First-principles data

- Sc4Ir3Pd in Cmmm: PBEsol D(E) averaged from about 0.2 eV below to about 0.2 eV above E_F 0.360 states/eV per atom
- MgHgS2 in Cm, +2% isotropic strain within the (001) plane: HSE06 calculated electronic band gap 2.04 eV